Computed values

PET-OMAD-S (machine-learned potential) run on Sr2Pd5Cd5 (space group P-6m2) finished: cell volume per atom = 21 Å^3/atom
Tersoff (force field) run on Ge5Si (space group Imm2), -1% uniaxial strain along [100] finished: cell volume per atom = 22 Å^3/atom
GFN1-xTB (tight binding) run on Al4PAs3 (space group Pmm2) finished: cell volume per atom = 22 Å^3/atom
r2SCAN+D3(BJ) run on AlB3N2P2 (space group P3m1), -1.2% (0001) biaxial strain finished: cell volume per atom = 11 Å^3/atom